DFT results

compound & space group & system & theory & result \\
\hline
orthorhombic Mg$_2$Bi$_2$O$_5$ & Cmce, #64 & NSP calculation & r2SCAN+U+rVV10 & density 7.11 g/cm³ \\
tetragonal GaIrMn$_2$ & I$\bar{4}$m2, #119 & - & r2SCAN & density 11.12 g/cm³; energy above competing phases -71 meV/atom; cohesive energy 4.57 eV/atom; states at Fermi level 0.36 per eV per atom \\
orthorhombic TaIrO$_5$ & Cmmm, #65 & - & r2SCAN+rVV10 & density 9.20 g/cm³; energy above competing phases 92 meV/atom; cohesive energy 6.21 eV/atom; states at Fermi level 0.21 per eV per atom \\
orthorhombic Ni$_3$Sr$_6$O$_{10}$ & Immm, #71 & - & r2SCAN & density 5.46 g/cm³; cohesive energy 5.15 eV/atom; states at Fermi level 0.102 per eV per atom \\
monoclinic MoAl$_2$O$_6$ & P2$_1$/c, #14 & - & r2SCAN & density 4.46 g/cm³; energy above competing phases 56 meV/atom; cohesive energy 6.04 eV/atom \\
rhombohedral Sn$_3$GaS$_7$ & R$\bar{3}$, #148 & - & r2SCAN+rVV10 & density 4.35 g/cm³; energy above competing phases 69 meV/atom; cohesive energy 3.70 eV/atom \\
trigonal GaInSe & P$\bar{3}$m1, #164 & - & r2SCAN+rVV10 & density 5.19 g/cm³; energy above competing phases 167 meV/atom; cohesive energy 3.08 eV/atom; states at Fermi level 0.32 per eV per atom \\
monoclinic TiPb$_3$O$_4$ & Pm, #6 & - & r2SCAN+U+rVV10 & density 8.95 g/cm³; energy above competing phases 60 meV/atom; states at Fermi level 0.07 per eV per atom \\
tetragonal CuPd$_4$Ni$_3$ & P4mm, #99 & - & r2SCAN & density 10.67 g/cm³; energy above competing phases 46 meV/atom; cohesive energy 4.28 eV/atom; states at Fermi level 0.79 per eV per atom \\
perovskite VCdO$_3$ & - & - & r2SCAN+U & density 6.58 g/cm³; energy above competing phases 45 meV/atom \\
TaGaC & Cmce & - & r2SCAN & density 10.39 g/cm³; energy above competing phases 46 meV/atom; cohesive energy 6.55 eV/atom; states at Fermi level 0.26 per eV per atom \\
cubic Ga$_4$AgGeSb$_3$ & P$\bar{4}$3m, #215 & - & r2SCAN+D4 & density 6.01 g/cm³; energy above competing phases 101 meV/atom; states at Fermi level 0.07 per eV per atom \\